| Compound | Case | Method | Remark | Polar displacement at the film center normalized to the bulk value (along the bulk polar direction) [%] | Modulus of the in-plane polar displacement u$_{IP}$ (cations relative to anions, slab centre) [angstrom] | out-of-plane cation displacement relative to the anions at the slab centre (towards the positive face) [angstrom] |
|---|---|---|---|---|---|---|
| a free-standing (101) film of 8 cation layers cut from polar orthorhombic (Pca21) HfO2 | polar axis c, with 2 × (OH⁻ added on the positive face and H⁺ added on the negative face) per 36 Å² cell | r2SCAN+rVV10 | not checked against measurements | 204 | 0.404 | 0.425 |